DFT results

According to RPBE, RuCu2Al in P-3m1 (lattice fixed to that of AgCu2Al) has a DOS within ~0.2 eV of EF of 0.987 states/eV per atom.